Simulation summary

gaseous WCl4(OiPr)2⁻ (doublet, anion of: tetrachlorodiisopropoxotungsten) was studied in ωB97X-D3(BJ), where its largest Cl-W-O angle equals 95 degrees and its O-W-O angle equals 167 degrees.